Calculated properties

ScRh2Pt [P4/mmm, No. 123], Ag_Rh defect, 12.5% Ag by OFR2 => density of states N(E) averaged over approximately E_F ± 0.4 eV 0.894 states/eV per atom
MgNiZn11 [P-1, No. 2], Co_Zn defect (next to 10 Zn), 1 in 22 by BEEF-vdW => density of states N(E) averaged over approximately E_F ± 0.4 eV 0.339 states/eV per atom
LaIrZn [P31m, No. 157], Ga_Zn defect, 1 in 9 by vdW-DF => density of states N(E) averaged over approximately E_F ± 0.4 eV 0.511 states/eV per atom
AgCu8Se6 [R-3, No. 148] by LDA => density of states N(E) averaged over approximately E_F ± 0.4 eV 0.537 states/eV per atom
Hf3Ti2Sb3 [P63/mcm, No. 193], Nb_Ti defect, 12.5% Nb by rMS-RPBEl => density of states N(E) averaged over approximately E_F ± 0.4 eV 0.796 states/eV per atom
Sc6IrTe2 [P-62m] by SCAN => density of states N(E) averaged over approximately E_F ± 0.4 eV 0.977 states/eV per atom
Sn4Si4C5Ge3 [P1, No. 1] by r2SCAN => density of states N(E) averaged over approximately E_F ± 0.4 eV 0.090 states/eV per atom
HfZrTiTe6 [P3m1, No. 156], Bi_Hf defect, 1 in 4 by r2SCAN+D3(BJ) => density of states N(E) averaged over approximately E_F ± 0.4 eV 0.365 states/eV per atom
Zr6FeAs2 [P31m], Ge substituting for As, 1 in 6 by r2SCAN => density of states N(E) averaged over approximately E_F ± 0.4 eV 0.894 states/eV per atom
Ti3VGe4Si4 [C2, No. 5], H_i (q = 0) defect, 36-atom cell by r2SCAN+SOC => density of states N(E) averaged over approximately E_F ± 0.4 eV 0.320 states/eV per atom
In3Ga3N4As2 [Cm], neutral Ga-on-In antisite (next to 1 N), 36-atom cell by HSE12s => density of states N(E) averaged over approximately E_F ± 0.4 eV 0.051 states/eV per atom
Zr2Fe8Si3Ge [Amm2, No. 38] by rMS-RPBEl => density of states N(E) averaged over approximately E_F ± 0.4 eV 0.704 states/eV per atom, electron spin polarization in an energy window around E_F -7.84 %, highest spin moment of any atom 1.245 Bohr magnetons
WAl12 [Im-3, No. 204], Sn_Al defect, 1 in 24 by PBEsol => density of states N(E) averaged over approximately E_F ± 0.4 eV 0.310 states/eV per atom
CoPd7 [Fm-3m, No. 225], Va_Pd (q = 0) defect (next to 12 Pd), 32-atom cell by r2SCAN (remark: doubtful) => density of states N(E) averaged over approximately E_F ± 0.4 eV 1.024 states/eV per atom, electron spin polarization in an energy window around E_F -39.26 %, total magnetic moment per cell 19.37 Bohr magnetons
Ga3AlNP3 [R3m, No. 160] by optPBE-vdW => density of states N(E) averaged over approximately E_F ± 0.4 eV 0.076 states/eV per atom
Sr6CuAg5Zn6 [P-62m, No. 189] by PBEsol => density of states N(E) averaged over approximately E_F ± 0.4 eV 0.613 states/eV per atom, ω_max(Γ) of the simulation cell 158.8 1/cm, enthalpy of mixing ΔH_mix from the P-62m end members SrAgZn and SrCuZn -4.202 meV/atom